Simulation summary

crystal  space group  method  result
Ta2Te3  C2/m  optB86b-vdW  ΔE_f -0.34 eV/atom
Mg2PdPt4Zn3  Pmmm  r2SCAN  volume 14.6 Å3/atom